DFT results

Crystal	Case	Functional	Remark	Log10 of the zero-point-corrected forward rate per second (at 125 °C)	Log10 of the zero-point-corrected forward rate per second (at 400 °C)
a Si dangling bond (backed by three Si) near the interface of HfSiO4 on Si(001)	0.6 Å into the Si from interface 1, the upper (001) face of Si against HfSiO4, total charge +1, reaction: Si-H + H in a bond of the channel → bare Si + H2	HISS + transition-state theory with a kT/h prefactor	one path at one site in one model; the H2 is bound to the site; the reactants have a lower arrangement; the same calculation in HSE06 missed its lab check	2.2	6.8